Simulation summary

| crystal | method | remark | 0 K thermochemical threshold energy [eV] |
|---|---|---|---|
| dissociative electron attachment to gas-phase CuBr yielding Br⁻ and Cu | PBE0-D3(BJ)//ωB97X-D3(BJ) | not checked against measurements | -0.06 |
| gas-phase dissociative ionization e⁻ + GeMe2Cl2 → GeMe2Cl⁺ + Cl + 2 e⁻ | B2GP-PLYP-D3(BJ)//ωB97X-D3(BJ) | not checked against measurements | 11.15 |
| the gas-phase dissociative ionization e⁻ + GaMeBr2 → GaMeBr + Br⁺ + 2 e⁻ | B2GP-PLYP-D3(BJ)//ωB97X-D3(BJ) | not checked against measurements | 15.45 |
| gas-phase dissociative electron attachment e⁻ + Ru(allyl)2(CO) → Ru(allyl)(CO) + allyl⁻ | PBE0-D3(BJ)//ωB97X-D3(BJ) | not checked against measurements | 2.38 |